Task: estimate the r2SCAN result for YSc2N3 (space group P-3m1, #164).
Answer: theoretical lowest direct bandgap 1.12 eV

Q: What does r2SCAN+U give for TiV15O24 (space group P1, #1)?
A: The K0 is 218 GPa.

Task: estimate the the free ion's multiplets result for GdNiSi3 (space group Cmmm, #65).
Answer: free-ion μ_eff of the f ion at room temperature 7.9 μB

Task: estimate the r2SCAN, with independent particles result for K2NiF4-type Ba2RuO4 (space group I4/mmm, #139).
Answer: film extinction coefficient at 248 nm 0.53 and film refractive index at 248 nm 2.41

Q: What does r2SCAN give for the (11-20) MnFe8 surface (space group R-3, #148)?
A: The surface energy is 2.4 J/m2.

Q: What does r2SCAN, from the optical spectrum give for Pr3RuCl3 (space group Pnma)?
A: The plasma frequency of the Drude term is 1.33 eV.

Task: estimate the phonons alone in r2SCAN, at 300 K result for La3SiTe2 (space group Fddd).
Answer: r2SCAN electron mean free path at room temperature 9.2 nm

Task: estimate the an independent-particle absorption spectrum (r2SCAN+rVV10, shifted to HSE06's gap) result for Ag2CdSiTe4 (space group I-42m, #121).
Answer: theoretical offset of the absorption edge above Eg 0.07 eV, optical anisotropy Δn (589 nm) 0.259 and real refractive index (589 nm) 3.41

Task: estimate the r2SCAN+rVV10 result for PbCu2CdTe3Se (space group Cm, #8) (remark: without scattering by electrons; metallic, and in good metals electrons carry most of the heat; the lattice part leaves out scattering by electrons, so may be too high).
Answer: BTE-calculated LTC along the a axis at room temperature using r2SCAN 3.84 W/m-K, b-axis lattice thermal conductivity at room temperature from the Boltzmann transport equation with r2SCAN 3.75 W/m-K, κL,c(300 K) from DFT (r2SCAN) + phonon BTE 3.14 W/m-K, average lattice thermal conductivity κL at room temperature without isotope scattering (Boltzmann transport equation, r2SCAN) 3.45 W/m-K and max. principal κL (300 K, BTE, r2SCAN) 3.85 W/m-K

Task: estimate the Eliashberg theory (on r2SCAN's linear response, with PBEsol's spin-orbit correction) result for La2Cu2Hg (space group Cmmm, #65).
Answer: electronic heat capacity coefficient calculated with r2SCAN, after any correction for spin-orbit interaction 17.00 mJ/(mol K²), anisotropic Eliashberg Tc (r2SCAN, with any spin-orbit correction) 3.2 K, λep (r2SCAN, with any SOC correction) 0.83, r2SCAN superconducting transition temperature from isotropic Eliashberg theory including any spin-orbit correction 3.1 K, relative width of the superconducting gap distribution on the Fermi surface in r2SCAN, with any spin-orbit coupling correction 35 % and clean-limit λL (r2SCAN, SOC-corrected where applicable) 68 nm

Task: estimate the r2SCAN result for Mn2ZnN (space group Cmcm, #63).
Answer: volumetric mass density 6.69 g/cm³, energy relative to the most stable decomposition products 16 meV per atom, cohesive energy 3.57 eV atom⁻¹ and total density of states (TDOS) at EF 0.30 per eV per atom

Q: What does r2SCAN give for Ruddlesden-Popper Ba2ZrO4?
A: The static εr is 36.